DFT results

orthorhombic Be4ThN4 (beryllium thorium nitride) (Cmmm) was studied in DFT (r2SCAN), where its elastic shear modulus equals 97 GPa and its modulus of elasticity in tension equals 247 GPa.
Within DFT (r2SCAN), orthorhombic NaZn2BeGaSe5 (P212121) is found to have an elastic shear modulus of 29 GPa and a modulus of elasticity in tension of 73 GPa.
trigonal CaMgBe4N4 (calcium magnesium beryllium nitride) (P-3m1) was studied in DFT (r2SCAN), where its elastic shear modulus equals 163 GPa and its modulus of elasticity in tension equals 376 GPa.
tetragonal K-Ag-Al compound KAgAl3 (I4mm) was studied in DFT (r2SCAN), where its elastic shear modulus equals 26 GPa and its modulus of elasticity in tension equals 66.1 GPa.